Calculated properties

SrRhAs(112̄0) surface [P6₃/mmc], film 6.2 angstroms in thickness / PBEsol / theoretical energy band gap: 0.00 eV
Pd₈Si₂S [P1̄], neutral silicon vacancy defect, 33-atom host supercell / r²SCAN+D3(BJ) / DOS near EF (about ±0.4 eV): 0.438 states/eV per atom